Calculated properties

| Compound | Symmetry | System | Method | Electron effective mass [m_e] |
|---|---|---|---|---|
| CdMg3CsP3 | Pmm2 | in the CsMg3CdAs3 lattice | EV93 | 0.33 |
| C10H8As3O6Nb | C2 | - | rev-vdW-DF2 | 1.03 |